DFT results

| Compound | System | Functional | Remark | Result |
|---|---|---|---|---|
| gaseous ZrBr⁻ | triplet, anion of: zirconium monobromide | PBE0-D3(BJ)//ωB97X-D3(BJ) | the singlet is spin-contaminated, so the true gap is probably about twice this | singlet energy relative to the triplet (without ZPE) 0.28 eV |
| bare Mo(110) | bis(acetylacetonato)dioxomolybdenum adsorbed on a full inhibitor layer of acetylacetone (enol) (bound by Hacac → C5H7O2* + ½ H2; 3.3 per nm²), 1.54 nm² cell, gas at 10 Pa | transition-state theory on optB88-vdW//r2SCAN+rVV10 | not checked against measurements; with estimated vibrations | log10(θ) at adsorption-desorption equilibrium for the intact molecule, 250 °C, reactions ignored -5.0 |
| gaseous In(OMe)2⁺ | singlet, cation of: dimethoxoindium | ωB97X-D3(BJ) | - | E_ZPE 2.279 eV |
| amorphous phase of In-Ga-Zn-O with 3:1:2 cation stoichiometry | O atom (bonded to 1 In, 1 Ga and 2 Zn at 1.83 to 2.34 Å), pristine structure from quench run 5 | HSE06 on r2SCAN geometries | such values missed their lab check; a learned potential made the glass; the sign means little, as η is near 1 | C_Q (e²qQ/h) of ¹⁷O 3.45 MHz |
| InGaZnO4 (amorphous, low density, 4.75 g/cm³) | Ga atom (bonded to 5 O; 2.62 Å from the defect) at an O vacancy (charge 0; the missing O was bonded to 3 In and 1 Ga; nearest metals In at 1.6 Å, In at 2.2 Å, In at 2.5 Å, Ga at 2.6 Å and Zn at 3.4 Å) | r2SCAN | such values missed their lab check; a learned potential made the glass | ⁷¹Ga C_Q -25.1 MHz; EFG asymmetry parameter η 0.60 |
| B2 ScZn | relaxed using the r2SCAN functional | LAK + Boltzmann transport with a constant mean free path | not checked against measurements | transverse orbital magnetoresistance Δρ/ρ at Bλ = 100 T nm (averaged over three axes) 0.86 %; transverse orbital magnetoresistance Δρ/ρ at Bλ = 1000 T nm (averaged over three axes) 19 %; three-axis-averaged longitudinal orbital magnetoresistance at Bλ = 100 T·nm 0.18 %; three-axis-averaged longitudinal orbital magnetoresistance at Bλ = 1000 T·nm 3.5 % |
| V_Ga + 2H complex near the amorphous Al2O3/amorphous InGa3Zn2O8 interface | 2.2 angstroms inside the InGa3Zn2O8 (amorphous) from interface 1 | HSE06 | one site in one model; not checked against measurements | E_b (positive = bound) vs. 2 isolated interstitial H atoms 5.5 Å into a-InGa3Zn2O8, E_F at the VBM of a-InGa3Zn2O8 -0.99 eV |
| H-covered Si(110) with one adatom bound to each topmost Si | etch step (*Si)(*SiH)2Si(OH) + H2O(g) → (*SiH)2Si(OH)2 + *SiH (H2O breaking the Si-Si back bond), 1.25 nm² slab model | transition-state theory on RPBE//r2SCAN+rVV10 | r2SCAN+rVV10 missed its lab check on barriers | log₁₀ of the barrier-crossing rate (s⁻¹ per free site) from the gas phase at 25 °C and 1 Torr -23.2; log₁₀ of the barrier-crossing rate (s⁻¹ per free site) from the gas phase at 250 °C and 1 Torr -12.1; log₁₀ of the barrier-crossing rate (s⁻¹ per free site) from the gas phase at 600 °C and 1 Torr -6.1 |
| gas-phase reaction HfI4 + C6H5OH → Hf(OC6H5)I3 + HI | second reactant: a molecular model of a phenolic hydroxyl; surface modeled: an oxidised carbon mask, or a resist | ωB97M-V//ωB97X-D3(BJ) | not checked against measurements | heat of reaction ΔH at 298 K -22.9 kJ mol⁻¹; ΔG_rxn (100 °C, 1 bar) -21.9 kJ mol⁻¹; ΔG_rxn (200 °C, 1 bar) -21.1 kJ mol⁻¹; ΔG_rxn (300 °C, 1 bar) -20.3 kJ mol⁻¹; ΔG_rxn (400 °C, 1 bar) -19.5 kJ mol⁻¹ |
| SiH3(NMe2) adsorbed on bare Ir(111) | coverage 0.98 per nm², reacted: split into SiC2H6N (on Ir) and 3 × H (on Ir), 3 Si-H bonds opened | rev-vdW-DF2 | the same calculation in r2SCAN+rVV10 missed its lab check | reactive adsorption energy relative to the gas-phase molecule (negative = exothermic) -3.63 eV |
| electron-induced dipolar dissociation of gaseous GeO(OH) into GeO⁺ and OH⁻ | - | r2SCAN-D4//ωB97X-D3(BJ) | not checked against measurements | 0 K thermochemical threshold energy 11.08 eV |
| reaction GeCl(OH)3(g) + e⁻ → Ge(OH)3(g) + Cl⁻(g) | - | ωB97M-V//ωB97X-D3(BJ) | not checked against measurements | 0 K thermochemical threshold energy 0.51 eV |